Simulation summary

Q: What does GGA-PBEsol give for platinum at the gallium position in ZnInGaO₄ (R3m) (ordered cell, neutral defect with 1 unpaired spin) (remark: its small supercell probably lowers the symmetry)?
A: The smallest eigenvalue of the on-site force-constant matrix of Pt is 13.1 eV/Å², the on-site force constant of Pt along the intermediate principal axis is 25.6 eV/Å² and the on-site spring constant k_max of platinum in the direction of greatest stiffness is 33.6 eV/Å².